First-principles data

DFT-HSE06 run on cubic Na3PSe4 finished: calculated band gap E_g = 2.21 eV
r2SCAN+D3(BJ) run on Ba4Hf3O10 (I4/mmm), at 4 GPa finished: mean atomic volume = 15.0 Å3/atom
DFT-r2SCAN run on monoclinic TiBaAs2O8 (C2/m) finished: cell length a = 8.373 Å, unit-cell parameter b = 5.444 Å, c-axis lattice parameter = 7.820 Å, density = 4.327 g cm⁻³, mean nearest-neighbour distance = 1.790 Å, β (conventional cell) = 94.44 °
optB88-vdW run on tetragonal Ag5Hf (P4/mmm) finished: E_form = 0.01 eV atom⁻¹
DFT-r2SCAN run on trigonal AlGa2As3 (P3m1) (remark: without LO-TO splitting) finished: ω_max(Γ) = 370 1/cm
r2SCAN+rVV10 run on cubic SnAgSb (F-43m), uniaxially strained by +2.25% along [001] finished: elastic strain energy = 2.282 meV/atom, longitudinal stress in uniaxial tension (+) or compression (−) = 1.185 GPa
LAK run on cubic NbLiF6 (Fm-3m) finished: E_form = -3.46 eV atom⁻¹
DFT-r2SCAN run on CsRbAuF6 (Cm), +3% biaxial strain in the (010) plane finished: frequency of the lowest Γ-point optical mode (negative values denote imaginary frequencies) = 49.81 1/cm